Calculated properties

Task: estimate the r²SCAN result for an Ag2BiBrClF3(013) slab (P-1).
Answer: surface formation energy 0.17 J/m2

Task: estimate the r²SCAN result for Sc6HfNb5O24 (P-1).
Answer: cell volume per atom 11.8 Å^3/atom

Q: What does r²SCAN give for the (011) surface of Rh3In6Te (Fmm2)?
A: The surface formation energy is 0.92 J/m2.

Q: What does r²SCAN give for Sc2AsTe (R-3m)?
A: The formation energy from the elements is -1.51 eV/atom.

Task: estimate the r²SCAN result for LiAlGeSiN4 (Pc).
Answer: formation energy from the elements -1.08 eV/atom

Task: estimate the r²SCAN result for disodium dimolybdate (Cmce).
Answer: modulus of rigidity 27 GPa and elastic modulus (E) 68 GPa

Task: estimate the r²SCAN result for the (01-1) surface of Bi8In3IrTa3SbO28 (P1) (remark: may be polar).
Answer: surface formation energy 0.90 J/m2

Q: What does r2SCAN+rVV10 give for GeTe3 (Pmm2)?
A: The magnetic moment per atom is 0.00 μB/atom.

Task: estimate the HSE06+D3 result for Cs8Li5Cu3Te8 (P222).
Answer: formation energy from the elements -1.04 eV/atom

Q: What does r2SCAN+rVV10 give for bismuth monosulfide (P-3m1)?
A: The formation energy from the elements is -0.34 eV/atom.

Task: estimate the r²SCAN result for NbNi4IrCuTe2 (C2/m).
Answer: formation energy from the elements -0.23 eV/atom

Q: What does r²SCAN give for Ti2Mo2N5 (C2/m)?
A: The crystallographic density Dx is 6.44 g/cm3, the atomization energy per atom is 6.07 eV/atom and the density of states at the Fermi level is 0.25 per eV per atom.